Crystal	Space group	Case	Theory	Result
TaMo7	R-3m	-	HSE06	computed band gap 0.0 eV
Y6RhTe2	P31m	neutral Te interstitial, 27-atom cell, from the pure elements	PET-MAD-S 1.6 (machine-learned potential)	formation energy -0.5 eV
NaBa2Sr2Ta3O12	#69	-	MACE-MPA-0 (machine-learned potential)	mean atomic volume 14 Å3/atom
NiAgIn4	#123	neutral In vacancy (VIn), supercell size: 24 atoms	LDA	near-Fermi-level density of states (DOS, window half-width ≈ 0.4 eV) 0.436 states/eV per atom